Computed values

Q: What does HSE give for Pt2PdAl [P4/mbm]?
A: The theoretical bandgap is 0.00 eV.